According to LDA, an atomically thin sheet of In6TeS2Se3 (+2.4% biaxial strain in its plane) has an electron affinity of 5.0 eV.
At the HSE06 level, an atomically thin sheet of CuTe2Br (on the lattice of CuTe2Cl) shows an electron affinity of 3.9 eV.